Calculated properties

crystal, space group, theory, result
orthorhombic Sc3AuN, Imma, DFT (r2SCAN), shear modulus of elasticity 61.7 GPa; modulus of elasticity 160 GPa; transverse contraction ratio 0.29; density 6.82 g/cm³; hydrostatic bulk modulus 129 GPa; universal elastic anisotropy index 0.44
half-Heusler MnIrSb, -, DFT (r2SCAN), average Bader volume per Mn atom 12.3 Å³; average Bader volume per Ir atom 23.3 Å³; average Bader volume per Sb atom 21.5 Å³
3R-MoSe2, R3m, r2SCAN+rVV10, stiffness coefficient c11 186 GPa; stiffness coefficient c12 46.7 GPa; stiffness coefficient c13 14.1 GPa; stiffness coefficient c33 43.9 GPa; stiffness coefficient c44 15.4 GPa; stiffness coefficient c14 3.7 GPa
Li3Sm2DySe6, C2/m, DFT (r2SCAN), mean atomic volume 23.9 Å^3/atom
La(SO4)Br, C2/m, DFT (r2SCAN), mean atomic volume 17.3 Å^3/atom
rhombohedral Sr3Ni2Rh7, R-3m, DFT (r2SCAN), g(EF) 0.84 per eV per atom
orthorhombic Mg6GaBi, Amm2, DFT (r2SCAN), worst-axis resistivity scaling figure of merit ρ0 × λ 16.8 ×10⁻¹⁶ Ω m²
monoclinic TiMoSi4, C2/m, DFT (r2SCAN), free-carrier plasma energy without interband screening 4.78 eV; minimum unscreened plasma energy over polarizations 3.78 eV; energy of the lowest plasmon mode 20.54 eV; opaque-surface solar absorptance α_sol 49 %; luminous transmittance T_lum for a 10 nm thin film 24 %; width of the hyperbolic frequency range 0.00 eV
CuAu-I In0.5Al0.5As, -, hybrid DFT (HSE06), calculated minimum direct band gap 1.53 eV; calculated band gap in the presence of spin-orbit coupling 1.43 eV
BaGa2Sn, Pnma, DFT (r2SCAN), free-carrier plasma energy without interband screening 2.32 eV; minimum unscreened plasma energy over polarizations 1.64 eV; energy of the lowest plasmon mode 11.31 eV; negative of the ratio of the real to the imaginary part of the permittivity at 633 nm 0.06; opaque-surface solar absorptance α_sol 41 %; luminous transmittance T_lum for a 10 nm thin film 22 %
tetragonal ZrPtCuSi2, I-4m2, DFT (r2SCAN), Si 3p PDOS per atom integrated over occupied states 3.1; DOS-weighted average of E − EF over occupied Si 3p states -4.65 eV
tetragonal La5Ni2As, I4/mcm, DFT (r2SCAN), average Bader volume per La atom 26.0 Å³; average Bader volume per Ni atom 24.3 Å³; average Bader volume per As atom 33.5 Å³